Relaxed structures from a DFT study of an adlayer of atomic P on Al/Cu-terminated η2-CuAl(001) (axes b < c < a)

They can include metastable forms and reference structures, such as a clean host or a free molecule. Learned potentials proposed many of the starting structures, and made any amorphous part.

A slab (Al60Cu55P10), relaxed in rev-vdW-DF2 with the first 80 atoms held:
125
Lattice="11.861 0 0 -5.7262 10.3872 0 0 0 27.5" pbc="T T F"
Al 3.222 1.439 6
Cu 5.719 1.651 6.026
Al -0.295 3.516 6
Cu 2.202 3.728 6.026
Al 8.048 5.594 6
Cu -1.315 5.806 6.026
Al 4.531 7.671 6
Cu 7.028 7.883 6.026
Al 1.013 9.749 6
Cu 3.511 9.961 6.026
Al 8.217 1.863 6.053
Al 4.699 3.94 6.053
Al 1.182 6.018 6.053
Al -2.335 8.095 6.053
Al 6.008 10.173 6.053
Cu 1.074 1.818 7.314
Cu 9.417 3.895 7.314
Cu 5.9 5.973 7.314
Cu 2.382 8.05 7.314
Cu -1.135 10.128 7.314
Cu 10.333 1.429 7.399
Cu 6.815 3.507 7.399
Cu 3.298 5.584 7.399
Cu -0.219 7.662 7.399
Cu -3.737 9.739 7.399
Al 5.745 1.694 8.638
Al 2.228 3.772 8.638
Al -1.29 5.849 8.638
Al 7.054 7.926 8.638
Al 3.536 10.004 8.638
Al 2.954 0.985 8.86
Al -0.563 3.063 8.86
Al 7.78 5.14 8.86
Al 4.263 7.217 8.86
Al 0.745 9.295 8.86
Al 0.163 0.276 9.083
Al 8.507 2.353 9.083
Al 4.989 4.431 9.083
Al 1.472 6.508 9.083
Al -2.046 8.586 9.083
Cu 7.436 0.541 10.321
Cu 3.919 2.618 10.321
Cu 0.401 4.696 10.321
Cu -3.116 6.773 10.321
Cu 5.227 8.851 10.321
Cu 4.834 0.152 10.406
Cu 1.317 2.229 10.406
Cu -2.201 4.307 10.406
Cu 6.143 6.384 10.406
Cu 2.625 8.462 10.406
Al 9.552 0.107 11.668
Cu 0.189 0.319 11.694
Al 2.686 0.531 11.72
Al 6.035 2.185 11.668
Cu 8.532 2.397 11.694
Al -0.832 2.608 11.72
Al 2.517 4.262 11.668
Cu 5.015 4.474 11.694
Al 7.512 4.686 11.72
Al -1 6.34 11.668
Cu 1.497 6.551 11.694
Al 3.995 6.763 11.72
Al -4.518 8.417 11.668
Cu -2.02 8.629 11.694
Al 0.477 8.841 11.72
Cu 7.404 0.486 12.982
Cu 3.886 2.564 12.982
Cu 0.369 4.641 12.982
Cu -3.148 6.718 12.982
Cu 5.195 8.796 12.982
Cu 4.802 0.097 13.067
Cu 1.284 2.175 13.067
Cu -2.233 4.252 13.067
Cu 6.111 6.33 13.067
Cu 2.593 8.407 13.067
Al 0.214 0.362 14.305
Al 8.557 2.44 14.305
Al 5.04 4.517 14.305
Al 1.523 6.595 14.305
Al -1.995 8.672 14.305
Al 3.607 10.059 14.517
Al 5.739 1.717 14.562
Al 2.237 3.768 14.596
Al -1.319 5.863 14.599
Al 7.06 7.92 14.555
Al 2.96 1.005 14.688
Al -0.546 3.086 14.695
Al 7.784 5.145 14.724
Al 4.301 7.252 14.735
Al 0.747 9.325 14.708
Cu -3.777 9.568 15.898
Cu 7.664 0.904 15.976
Cu 10.265 1.321 15.966
Cu 6.703 3.359 16.009
Cu 0.65 5.152 15.989
Cu 3.267 5.428 16.018
Cu -0.366 7.568 16.022
Cu 4.061 2.892 16.079
Cu -2.958 7.058 16.099
Cu 5.507 9.282 16.112
Al 1.952 7.431 16.992
Cu -0.361 3.313 17.12
Cu 2.673 1.109 17.204
Cu 4.338 7.454 17.243
Cu 0.824 9.541 17.248
Cu 7.922 5.052 17.27
Al 3.416 9.892 17.505
Al 5.668 1.397 17.579
Al 6.747 7.592 17.558
Al 9.183 2.641 17.698
Al 2.063 3.812 17.743
Al -1.193 5.827 17.764
Al 5.143 4.311 17.873
Al -2.372 8.751 17.916
Al -0.476 1.021 18.234
P -4.514 9.856 18.152
P 7.109 3.072 18.512
P 3.019 5.955 18.556
P 0.187 7.717 18.634
P 3.808 2.434 18.679
P -3.274 6.677 18.759
P 5.168 6.276 19.143
P -0.643 9.754 19.111
P -1.392 3.991 19.273
P 0.492 2.873 19.361

A slab (Al60Cu55P13), relaxed in rev-vdW-DF2 with the first 80 atoms held:
128
Lattice="11.861 0 0 -5.7262 10.3872 0 0 0 27.5" pbc="T T F"
Al 3.222 1.439 6
Cu 5.719 1.651 6.026
Al -0.295 3.516 6
Cu 2.202 3.728 6.026
Al 8.048 5.594 6
Cu -1.315 5.806 6.026
Al 4.531 7.671 6
Cu 7.028 7.883 6.026
Al 1.013 9.749 6
Cu 3.511 9.961 6.026
Al 8.217 1.863 6.053
Al 4.699 3.94 6.053
Al 1.182 6.018 6.053
Al -2.335 8.095 6.053
Al 6.008 10.173 6.053
Cu 1.074 1.818 7.314
Cu 9.417 3.895 7.314
Cu 5.9 5.973 7.314
Cu 2.382 8.05 7.314
Cu -1.135 10.128 7.314
Cu 10.333 1.429 7.399
Cu 6.815 3.507 7.399
Cu 3.298 5.584 7.399
Cu -0.219 7.662 7.399
Cu -3.737 9.739 7.399
Al 5.745 1.694 8.638
Al 2.228 3.772 8.638
Al -1.29 5.849 8.638
Al 7.054 7.926 8.638
Al 3.536 10.004 8.638
Al 2.954 0.985 8.86
Al -0.563 3.063 8.86
Al 7.78 5.14 8.86
Al 4.263 7.217 8.86
Al 0.745 9.295 8.86
Al 0.163 0.276 9.083
Al 8.507 2.353 9.083
Al 4.989 4.431 9.083
Al 1.472 6.508 9.083
Al -2.046 8.586 9.083
Cu 7.436 0.541 10.321
Cu 3.919 2.618 10.321
Cu 0.401 4.696 10.321
Cu -3.116 6.773 10.321
Cu 5.227 8.851 10.321
Cu 4.834 0.152 10.406
Cu 1.317 2.229 10.406
Cu -2.201 4.307 10.406
Cu 6.143 6.384 10.406
Cu 2.625 8.462 10.406
Al 9.552 0.107 11.668
Cu 0.189 0.319 11.694
Al 2.686 0.531 11.72
Al 6.035 2.185 11.668
Cu 8.532 2.397 11.694
Al -0.832 2.608 11.72
Al 2.517 4.262 11.668
Cu 5.015 4.474 11.694
Al 7.512 4.686 11.72
Al -1 6.34 11.668
Cu 1.497 6.551 11.694
Al 3.995 6.763 11.72
Al -4.518 8.417 11.668
Cu -2.02 8.629 11.694
Al 0.477 8.841 11.72
Cu 7.404 0.486 12.982
Cu 3.886 2.564 12.982
Cu 0.369 4.641 12.982
Cu -3.148 6.718 12.982
Cu 5.195 8.796 12.982
Cu 4.802 0.097 13.067
Cu 1.284 2.175 13.067
Cu -2.233 4.252 13.067
Cu 6.111 6.33 13.067
Cu 2.593 8.407 13.067
Al 0.214 0.362 14.305
Al 8.557 2.44 14.305
Al 5.04 4.517 14.305
Al 1.523 6.595 14.305
Al -1.995 8.672 14.305
Al 3.61 10.107 14.422
Al 5.765 1.736 14.503
Al 2.298 3.841 14.463
Al -1.295 5.861 14.57
Al 7.068 7.943 14.58
Al -0.55 3.068 14.729
Al 7.778 5.146 14.683
Al 0.782 9.325 14.736
Al 2.973 1.032 14.779
Al 4.247 7.239 14.752
Cu 7.669 0.84 15.942
Cu 6.692 3.374 15.947
Cu -0.283 7.543 15.938
Cu 10.169 1.327 16.001
Cu 4.092 2.944 16.015
Cu 0.641 5.047 15.998
Cu 3.283 5.381 16.01
Cu -2.958 7.059 16.046
Cu 5.426 9.206 16.019
Cu -3.815 9.636 16.018
Cu -0.555 3.2 17.212
Cu 7.725 5.171 17.216
Al 1.925 3.373 17.347
Cu 4.405 7.249 17.27
Al 3.402 9.68 17.269
Al 5.723 1.457 17.354
Cu 0.877 9.466 17.356
Cu 3.197 1.172 17.508
Al -1.256 5.671 17.608
Al 6.858 7.987 17.722
Al -2.015 8.649 17.773
Al -0.338 0.777 17.995
Al 4.99 4.785 17.997
Al 2.121 6.128 18.041
Al 9.075 2.334 18.221
P 0.227 7.421 18.233
P 6.918 3.282 18.37
P -4.088 10.096 18.392
P -3.189 6.703 18.603
P -0.858 10.323 18.885
P 3.646 3.095 19.142
P -1.474 4.038 19.34
P 5.535 6.795 19.364
P 2.49 9.424 19.436
P 0.327 2.827 19.455
P 3.437 7.367 19.611
P 9.789 0.557 19.692
P 1.927 4.356 19.739

A slab (Al60Cu55P13), relaxed in rev-vdW-DF2 with the first 80 atoms held:
128
Lattice="11.861 0 0 -5.7262 10.3872 0 0 0 27.5" pbc="T T F"
Al 3.222 1.439 6
Cu 5.719 1.651 6.026
Al -0.295 3.516 6
Cu 2.202 3.728 6.026
Al 8.048 5.594 6
Cu -1.315 5.806 6.026
Al 4.531 7.671 6
Cu 7.028 7.883 6.026
Al 1.013 9.749 6
Cu 3.511 9.961 6.026
Al 8.217 1.863 6.053
Al 4.699 3.94 6.053
Al 1.182 6.018 6.053
Al -2.335 8.095 6.053
Al 6.008 10.173 6.053
Cu 1.074 1.818 7.314
Cu 9.417 3.895 7.314
Cu 5.9 5.973 7.314
Cu 2.382 8.05 7.314
Cu -1.135 10.128 7.314
Cu 10.333 1.429 7.399
Cu 6.815 3.507 7.399
Cu 3.298 5.584 7.399
Cu -0.219 7.662 7.399
Cu -3.737 9.739 7.399
Al 5.745 1.694 8.638
Al 2.228 3.772 8.638
Al -1.29 5.849 8.638
Al 7.054 7.926 8.638
Al 3.536 10.004 8.638
Al 2.954 0.985 8.86
Al -0.563 3.063 8.86
Al 7.78 5.14 8.86
Al 4.263 7.217 8.86
Al 0.745 9.295 8.86
Al 0.163 0.276 9.083
Al 8.507 2.353 9.083
Al 4.989 4.431 9.083
Al 1.472 6.508 9.083
Al -2.046 8.586 9.083
Cu 7.436 0.541 10.321
Cu 3.919 2.618 10.321
Cu 0.401 4.696 10.321
Cu -3.116 6.773 10.321
Cu 5.227 8.851 10.321
Cu 4.834 0.152 10.406
Cu 1.317 2.229 10.406
Cu -2.201 4.307 10.406
Cu 6.143 6.384 10.406
Cu 2.625 8.462 10.406
Al 9.552 0.107 11.668
Cu 0.189 0.319 11.694
Al 2.686 0.531 11.72
Al 6.035 2.185 11.668
Cu 8.532 2.397 11.694
Al -0.832 2.608 11.72
Al 2.517 4.262 11.668
Cu 5.015 4.474 11.694
Al 7.512 4.686 11.72
Al -1 6.34 11.668
Cu 1.497 6.551 11.694
Al 3.995 6.763 11.72
Al -4.518 8.417 11.668
Cu -2.02 8.629 11.694
Al 0.477 8.841 11.72
Cu 7.404 0.486 12.982
Cu 3.886 2.564 12.982
Cu 0.369 4.641 12.982
Cu -3.148 6.718 12.982
Cu 5.195 8.796 12.982
Cu 4.802 0.097 13.067
Cu 1.284 2.175 13.067
Cu -2.233 4.252 13.067
Cu 6.111 6.33 13.067
Cu 2.593 8.407 13.067
Al 0.214 0.362 14.305
Al 8.557 2.44 14.305
Al 5.04 4.517 14.305
Al 1.523 6.595 14.305
Al -1.995 8.672 14.305
Al 5.775 1.77 14.495
Al -1.241 5.863 14.543
Al 7.077 7.955 14.482
Al 3.542 10.063 14.506
Al 2.25 3.789 14.565
Al 7.778 5.115 14.697
Al 4.261 7.16 14.694
Al 2.997 1.02 14.761
Al -0.504 3.109 14.767
Al 0.744 9.326 14.762
Cu 5.387 9.133 15.815
Cu 10.252 1.352 15.945
Cu -2.914 7.158 15.898
Cu -3.926 9.672 15.939
Cu 7.582 0.844 15.985
Cu -0.303 7.532 15.99
Cu 4.119 2.905 16.064
Cu 6.777 3.327 16.074
Cu 0.643 5.061 16.082
Cu 3.283 5.341 16.099
Cu 7.803 5.386 17.098
Al 5.33 0.755 17.19
Cu 4.27 7.392 17.177
Al 6.802 7.748 17.297
Al 3.593 9.906 17.333
Cu 2.72 1.226 17.37
Cu -0.354 3.267 17.395
Cu 1.225 9.14 17.378
Al -1.553 5.642 17.479
Al -2.109 8.974 17.519
Al 2.177 3.701 17.769
Al 5.066 4.706 17.863
Al 2.017 6.571 17.909
P 10.074 1.529 18.315
P 6.175 2.602 18.321
Al 8.414 3.164 18.311
P -0.176 7.427 18.391
P -4.203 9.66 18.396
Al 0.5 1.317 18.832
P 6.615 6.154 19.041
P 3.127 8.381 18.967
P -0.452 9.502 19.131
P 8.687 5.258 19.328
P 3.107 1.994 19.673
P 0.246 3.875 19.709
P 3.774 4.095 19.868
P 1.892 5.312 19.953
P 1.212 2.176 20.853

A slab (Al60Cu55P13), relaxed in rev-vdW-DF2 with the first 80 atoms held:
128
Lattice="11.861 0 0 -5.7262 10.3872 0 0 0 27.5" pbc="T T F"
Al 3.222 1.439 6
Cu 5.719 1.651 6.026
Al -0.295 3.516 6
Cu 2.202 3.728 6.026
Al 8.048 5.594 6
Cu -1.315 5.806 6.026
Al 4.531 7.671 6
Cu 7.028 7.883 6.026
Al 1.013 9.749 6
Cu 3.511 9.961 6.026
Al 8.217 1.863 6.053
Al 4.699 3.94 6.053
Al 1.182 6.018 6.053
Al -2.335 8.095 6.053
Al 6.008 10.173 6.053
Cu 1.074 1.818 7.314
Cu 9.417 3.895 7.314
Cu 5.9 5.973 7.314
Cu 2.382 8.05 7.314
Cu -1.135 10.128 7.314
Cu 10.333 1.429 7.399
Cu 6.815 3.507 7.399
Cu 3.298 5.584 7.399
Cu -0.219 7.662 7.399
Cu -3.737 9.739 7.399
Al 5.745 1.694 8.638
Al 2.228 3.772 8.638
Al -1.29 5.849 8.638
Al 7.054 7.926 8.638
Al 3.536 10.004 8.638
Al 2.954 0.985 8.86
Al -0.563 3.063 8.86
Al 7.78 5.14 8.86
Al 4.263 7.217 8.86
Al 0.745 9.295 8.86
Al 0.163 0.276 9.083
Al 8.507 2.353 9.083
Al 4.989 4.431 9.083
Al 1.472 6.508 9.083
Al -2.046 8.586 9.083
Cu 7.436 0.541 10.321
Cu 3.919 2.618 10.321
Cu 0.401 4.696 10.321
Cu -3.116 6.773 10.321
Cu 5.227 8.851 10.321
Cu 4.834 0.152 10.406
Cu 1.317 2.229 10.406
Cu -2.201 4.307 10.406
Cu 6.143 6.384 10.406
Cu 2.625 8.462 10.406
Al 9.552 0.107 11.668
Cu 0.189 0.319 11.694
Al 2.686 0.531 11.72
Al 6.035 2.185 11.668
Cu 8.532 2.397 11.694
Al -0.832 2.608 11.72
Al 2.517 4.262 11.668
Cu 5.015 4.474 11.694
Al 7.512 4.686 11.72
Al -1 6.34 11.668
Cu 1.497 6.551 11.694
Al 3.995 6.763 11.72
Al -4.518 8.417 11.668
Cu -2.02 8.629 11.694
Al 0.477 8.841 11.72
Cu 7.404 0.486 12.982
Cu 3.886 2.564 12.982
Cu 0.369 4.641 12.982
Cu -3.148 6.718 12.982
Cu 5.195 8.796 12.982
Cu 4.802 0.097 13.067
Cu 1.284 2.175 13.067
Cu -2.233 4.252 13.067
Cu 6.111 6.33 13.067
Cu 2.593 8.407 13.067
Al 0.214 0.362 14.305
Al 8.557 2.44 14.305
Al 5.04 4.517 14.305
Al 1.523 6.595 14.305
Al -1.995 8.672 14.305
Al 5.779 1.734 14.5
Al 2.276 3.85 14.494
Al 3.633 10.095 14.487
Al -1.309 5.839 14.608
Al 7.058 7.943 14.597
Al 0.73 9.305 14.649
Al 7.786 5.155 14.699
Al 4.282 7.216 14.734
Al 2.965 1.018 14.755
Al -0.527 3.077 14.759
Cu 7.682 0.87 15.905
Cu 10.201 1.362 16.024
Cu 4.097 2.894 15.985
Cu 6.683 3.386 15.959
Cu -0.352 7.545 16.007
Cu -3.804 9.63 15.996
Cu 0.621 5.071 16.08
Cu 3.3 5.357 16.106
Cu -2.959 7.057 16.067
Cu 5.474 9.312 16.098
Al 2.055 7.49 16.809
Cu 0.826 9.542 17.137
Cu 7.972 5.043 17.212
Cu 4.431 7.398 17.209
Cu -0.526 3.234 17.294
Al 1.954 3.246 17.283
Cu 3.167 1.007 17.441
Al 5.731 1.451 17.372
Al 3.364 9.808 17.482
Al 6.824 7.819 17.723
Al -2.199 8.704 17.776
Al -0.992 5.864 17.888
Al 4.894 4.5 17.978
Al 11.41 0.814 18.161
Al 9.133 2.394 18.348
P 6.952 3.261 18.373
P 1.926 5.589 18.438
P -4.249 9.983 18.37
P -3.158 6.666 18.64
P 0.263 7.901 18.61
P -0.672 10.056 18.96
P 3.634 2.705 19.082
P 5.317 6.473 19.238
P 3.267 7.235 19.296
P -1.401 4.112 19.479
P 9.54 0.401 19.559
P 0.29 2.759 19.556
P 2.051 3.99 20.03

A slab (Al60Cu55P15), relaxed in rev-vdW-DF2 with the first 80 atoms held:
130
Lattice="11.861 0 0 -5.7262 10.3872 0 0 0 27.5" pbc="T T F"
Al 3.222 1.439 6
Cu 5.719 1.651 6.026
Al -0.295 3.516 6
Cu 2.202 3.728 6.026
Al 8.048 5.594 6
Cu -1.315 5.806 6.026
Al 4.531 7.671 6
Cu 7.028 7.883 6.026
Al 1.013 9.749 6
Cu 3.511 9.961 6.026
Al 8.217 1.863 6.053
Al 4.699 3.94 6.053
Al 1.182 6.018 6.053
Al -2.335 8.095 6.053
Al 6.008 10.173 6.053
Cu 1.074 1.818 7.314
Cu 9.417 3.895 7.314
Cu 5.9 5.973 7.314
Cu 2.382 8.05 7.314
Cu -1.135 10.128 7.314
Cu 10.333 1.429 7.399
Cu 6.815 3.507 7.399
Cu 3.298 5.584 7.399
Cu -0.219 7.662 7.399
Cu -3.737 9.739 7.399
Al 5.745 1.694 8.638
Al 2.228 3.772 8.638
Al -1.29 5.849 8.638
Al 7.054 7.926 8.638
Al 3.536 10.004 8.638
Al 2.954 0.985 8.86
Al -0.563 3.063 8.86
Al 7.78 5.14 8.86
Al 4.263 7.217 8.86
Al 0.745 9.295 8.86
Al 0.163 0.276 9.083
Al 8.507 2.353 9.083
Al 4.989 4.431 9.083
Al 1.472 6.508 9.083
Al -2.046 8.586 9.083
Cu 7.436 0.541 10.321
Cu 3.919 2.618 10.321
Cu 0.401 4.696 10.321
Cu -3.116 6.773 10.321
Cu 5.227 8.851 10.321
Cu 4.834 0.152 10.406
Cu 1.317 2.229 10.406
Cu -2.201 4.307 10.406
Cu 6.143 6.384 10.406
Cu 2.625 8.462 10.406
Al 9.552 0.107 11.668
Cu 0.189 0.319 11.694
Al 2.686 0.531 11.72
Al 6.035 2.185 11.668
Cu 8.532 2.397 11.694
Al -0.832 2.608 11.72
Al 2.517 4.262 11.668
Cu 5.015 4.474 11.694
Al 7.512 4.686 11.72
Al -1 6.34 11.668
Cu 1.497 6.551 11.694
Al 3.995 6.763 11.72
Al -4.518 8.417 11.668
Cu -2.02 8.629 11.694
Al 0.477 8.841 11.72
Cu 7.404 0.486 12.982
Cu 3.886 2.564 12.982
Cu 0.369 4.641 12.982
Cu -3.148 6.718 12.982
Cu 5.195 8.796 12.982
Cu 4.802 0.097 13.067
Cu 1.284 2.175 13.067
Cu -2.233 4.252 13.067
Cu 6.111 6.33 13.067
Cu 2.593 8.407 13.067
Al 0.214 0.362 14.305
Al 8.557 2.44 14.305
Al 5.04 4.517 14.305
Al 1.523 6.595 14.305
Al -1.995 8.672 14.305
Al 5.771 1.749 14.495
Al 2.279 3.845 14.498
Al -1.239 5.859 14.534
Al 7.054 7.952 14.53
Al 3.597 10.076 14.46
Al 2.964 1.041 14.738
Al -0.513 3.072 14.736
Al 7.784 5.134 14.708
Al 0.766 9.342 14.716
Al 4.273 7.23 14.816
Cu 7.666 0.866 15.97
Cu 10.203 1.314 15.982
Cu 6.663 3.388 15.965
Cu 0.673 5.048 16.017
Cu -2.905 7.038 15.97
Cu -0.275 7.551 15.951
Cu -3.85 9.642 15.953
Cu 4.053 2.93 16.055
Cu 3.283 5.396 16.126
Cu 5.424 9.194 16.058
Cu -0.527 3.209 17.207
Al 5.624 1.33 17.305
Cu 7.786 5.245 17.278
Al -1.862 9.023 17.319
Cu 0.98 9.345 17.281
Cu 3.022 1.086 17.359
Al -1.395 5.683 17.44
Cu 4.405 7.281 17.448
Al 7.067 7.707 17.376
Al 3.461 9.801 17.37
Al 2.004 3.421 17.465
Al -0.304 0.787 18.01
Al 4.845 4.524 18.009
Al 9.026 2.322 18.083
Al 2.075 6.188 18.132
P 6.863 3.185 18.338
P 0.039 7.428 18.347
P -4.163 9.838 18.383
P 6.259 6.208 19.079
P -1.615 4.079 19.233
P 5.323 8.211 19.448
P 2.219 9.536 19.432
P 4.983 0.364 19.499
P 0.249 2.882 19.461
P 9.639 0.585 19.636
P -1.48 8.606 19.611
P 3.084 1.491 19.705
P 3.268 7.558 19.788
P 1.793 4.48 19.859
P 3.822 3.59 20.046

A slab (Al60Cu55P15), relaxed in rev-vdW-DF2 with the first 80 atoms held:
130
Lattice="11.861 0 0 -5.7262 10.3872 0 0 0 27.5" pbc="T T F"
Al 3.222 1.439 6
Cu 5.719 1.651 6.026
Al -0.295 3.516 6
Cu 2.202 3.728 6.026
Al 8.048 5.594 6
Cu -1.315 5.806 6.026
Al 4.531 7.671 6
Cu 7.028 7.883 6.026
Al 1.013 9.749 6
Cu 3.511 9.961 6.026
Al 8.217 1.863 6.053
Al 4.699 3.94 6.053
Al 1.182 6.018 6.053
Al -2.335 8.095 6.053
Al 6.008 10.173 6.053
Cu 1.074 1.818 7.314
Cu 9.417 3.895 7.314
Cu 5.9 5.973 7.314
Cu 2.382 8.05 7.314
Cu -1.135 10.128 7.314
Cu 10.333 1.429 7.399
Cu 6.815 3.507 7.399
Cu 3.298 5.584 7.399
Cu -0.219 7.662 7.399
Cu -3.737 9.739 7.399
Al 5.745 1.694 8.638
Al 2.228 3.772 8.638
Al -1.29 5.849 8.638
Al 7.054 7.926 8.638
Al 3.536 10.004 8.638
Al 2.954 0.985 8.86
Al -0.563 3.063 8.86
Al 7.78 5.14 8.86
Al 4.263 7.217 8.86
Al 0.745 9.295 8.86
Al 0.163 0.276 9.083
Al 8.507 2.353 9.083
Al 4.989 4.431 9.083
Al 1.472 6.508 9.083
Al -2.046 8.586 9.083
Cu 7.436 0.541 10.321
Cu 3.919 2.618 10.321
Cu 0.401 4.696 10.321
Cu -3.116 6.773 10.321
Cu 5.227 8.851 10.321
Cu 4.834 0.152 10.406
Cu 1.317 2.229 10.406
Cu -2.201 4.307 10.406
Cu 6.143 6.384 10.406
Cu 2.625 8.462 10.406
Al 9.552 0.107 11.668
Cu 0.189 0.319 11.694
Al 2.686 0.531 11.72
Al 6.035 2.185 11.668
Cu 8.532 2.397 11.694
Al -0.832 2.608 11.72
Al 2.517 4.262 11.668
Cu 5.015 4.474 11.694
Al 7.512 4.686 11.72
Al -1 6.34 11.668
Cu 1.497 6.551 11.694
Al 3.995 6.763 11.72
Al -4.518 8.417 11.668
Cu -2.02 8.629 11.694
Al 0.477 8.841 11.72
Cu 7.404 0.486 12.982
Cu 3.886 2.564 12.982
Cu 0.369 4.641 12.982
Cu -3.148 6.718 12.982
Cu 5.195 8.796 12.982
Cu 4.802 0.097 13.067
Cu 1.284 2.175 13.067
Cu -2.233 4.252 13.067
Cu 6.111 6.33 13.067
Cu 2.593 8.407 13.067
Al 0.214 0.362 14.305
Al 8.557 2.44 14.305
Al 5.04 4.517 14.305
Al 1.523 6.595 14.305
Al -1.995 8.672 14.305
Al 5.762 1.722 14.528
Al 2.234 3.876 14.528
Al -1.249 5.853 14.539
Al 7.066 7.966 14.516
Al 3.589 10.047 14.474
Al 2.955 1.034 14.732
Al 7.781 5.14 14.655
Al 0.773 9.334 14.707
Al -0.528 3.082 14.763
Al 4.274 7.202 14.762
Cu 6.691 3.399 15.927
Cu -0.369 7.606 15.9
Cu 7.692 0.824 15.974
Cu 10.238 1.253 15.984
Cu 4.065 2.965 16.007
Cu -2.898 7.049 15.955
Cu 5.458 9.206 16.005
Cu -3.743 9.572 15.976
Cu 0.613 5.13 16.157
Cu 3.21 5.404 16.163
Cu -0.55 3.193 17.229
Cu 7.81 5.244 17.165
Cu 3.016 1.079 17.268
Cu 4.464 7.238 17.265
Al 7.023 7.651 17.325
Cu 0.975 9.356 17.29
Al 5.793 1.595 17.381
Al 3.461 9.625 17.446
Al 2.032 3.408 17.543
Al -1.576 5.58 17.586
Al -1.971 8.907 17.829
Al 8.919 2.208 17.95
Al 4.837 4.548 17.966
P 0.306 7.249 18.019
Al -0.369 0.749 18.087
P 6.989 3.485 18.399
Al 2.371 6.267 18.425
P -4.25 9.736 18.353
P 4.812 0.32 19.06
P 6.038 6.389 19.082
P -1.638 3.812 19.288
P -1.389 7.208 19.383
P 4.865 8.235 19.367
P 3.032 1.563 19.534
P 0.273 2.741 19.457
P 2.037 9.541 19.51
P 9.442 0.61 19.636
P 1.754 4.431 19.895
P 3.815 3.595 20.014
P 2.97 7.657 20.339

A slab (Al60Cu55P15), relaxed in rev-vdW-DF2 with the first 80 atoms held:
130
Lattice="11.861 0 0 -5.7262 10.3872 0 0 0 27.5" pbc="T T F"
Al 3.222 1.439 6
Cu 5.719 1.651 6.026
Al -0.295 3.516 6
Cu 2.202 3.728 6.026
Al 8.048 5.594 6
Cu -1.315 5.806 6.026
Al 4.531 7.671 6
Cu 7.028 7.883 6.026
Al 1.013 9.749 6
Cu 3.511 9.961 6.026
Al 8.217 1.863 6.053
Al 4.699 3.94 6.053
Al 1.182 6.018 6.053
Al -2.335 8.095 6.053
Al 6.008 10.173 6.053
Cu 1.074 1.818 7.314
Cu 9.417 3.895 7.314
Cu 5.9 5.973 7.314
Cu 2.382 8.05 7.314
Cu -1.135 10.128 7.314
Cu 10.333 1.429 7.399
Cu 6.815 3.507 7.399
Cu 3.298 5.584 7.399
Cu -0.219 7.662 7.399
Cu -3.737 9.739 7.399
Al 5.745 1.694 8.638
Al 2.228 3.772 8.638
Al -1.29 5.849 8.638
Al 7.054 7.926 8.638
Al 3.536 10.004 8.638
Al 2.954 0.985 8.86
Al -0.563 3.063 8.86
Al 7.78 5.14 8.86
Al 4.263 7.217 8.86
Al 0.745 9.295 8.86
Al 0.163 0.276 9.083
Al 8.507 2.353 9.083
Al 4.989 4.431 9.083
Al 1.472 6.508 9.083
Al -2.046 8.586 9.083
Cu 7.436 0.541 10.321
Cu 3.919 2.618 10.321
Cu 0.401 4.696 10.321
Cu -3.116 6.773 10.321
Cu 5.227 8.851 10.321
Cu 4.834 0.152 10.406
Cu 1.317 2.229 10.406
Cu -2.201 4.307 10.406
Cu 6.143 6.384 10.406
Cu 2.625 8.462 10.406
Al 9.552 0.107 11.668
Cu 0.189 0.319 11.694
Al 2.686 0.531 11.72
Al 6.035 2.185 11.668
Cu 8.532 2.397 11.694
Al -0.832 2.608 11.72
Al 2.517 4.262 11.668
Cu 5.015 4.474 11.694
Al 7.512 4.686 11.72
Al -1 6.34 11.668
Cu 1.497 6.551 11.694
Al 3.995 6.763 11.72
Al -4.518 8.417 11.668
Cu -2.02 8.629 11.694
Al 0.477 8.841 11.72
Cu 7.404 0.486 12.982
Cu 3.886 2.564 12.982
Cu 0.369 4.641 12.982
Cu -3.148 6.718 12.982
Cu 5.195 8.796 12.982
Cu 4.802 0.097 13.067
Cu 1.284 2.175 13.067
Cu -2.233 4.252 13.067
Cu 6.111 6.33 13.067
Cu 2.593 8.407 13.067
Al 0.214 0.362 14.305
Al 8.557 2.44 14.305
Al 5.04 4.517 14.305
Al 1.523 6.595 14.305
Al -1.995 8.672 14.305
Al 3.593 10.068 14.446
Al 5.768 1.733 14.517
Al 2.249 3.861 14.507
Al -1.235 5.86 14.54
Al 7.056 7.977 14.507
Al 2.953 1.03 14.731
Al 7.788 5.146 14.678
Al 0.771 9.331 14.712
Al -0.519 3.079 14.754
Al 4.27 7.214 14.798
Cu 6.693 3.412 15.937
Cu -2.9 7.054 15.939
Cu -0.348 7.592 15.932
Cu 7.679 0.846 15.957
Cu 10.23 1.272 15.97
Cu 4.072 2.948 15.998
Cu 5.398 9.179 16.029
Cu -3.778 9.586 15.971
Cu 0.649 5.091 16.128
Cu 3.265 5.384 16.118
Cu -0.524 3.173 17.22
Cu 7.762 5.301 17.223
Cu 3.072 1.048 17.272
Al 6.993 7.686 17.308
Cu 0.941 9.389 17.296
Al 5.78 1.581 17.358
Cu 4.383 7.254 17.424
Al 3.427 9.753 17.382
Al 2.02 3.305 17.486
Al -1.56 5.564 17.538
Al -1.965 8.907 17.779
Al -0.335 0.708 18.026
Al 8.994 2.206 18.019
Al 4.855 4.515 17.971
P 0.247 7.309 18.115
Al 2.186 6.023 18.217
P 7.023 3.417 18.38
P -4.201 9.743 18.368
P 4.851 0.283 19.052
P 6.217 6.247 19.064
P -1.567 3.824 19.293
P 0.313 2.703 19.444
P -1.525 7.19 19.357
P 5.229 8.22 19.418
P 2.144 9.459 19.443
P 3.082 1.542 19.543
P 9.549 0.534 19.638
P 1.779 4.381 19.917
P 3.218 7.511 19.855
P 3.859 3.578 20.022
